Calculated properties

With r2SCAN on r2SCAN+rVV10 geometries, we obtain for a surface Cu atom (bonded to 9 Cu, and to I and Hf of the adsorbate; 0.1 Å above the adsorbate-free surface's top heavy atom; one of 3 alike) beside intact adsorbed HfI4 on bare Cu(111) (coverage 1.14 per nm²) a Bader charge of Cu (ground state) of 0.04 e, a Bader charge of Cu (with the core hole, counting its charge) of 0.55 e and a range of the initial-state Cu 2p3/2 shifts over the like atoms (highest less lowest) of 0.08 eV.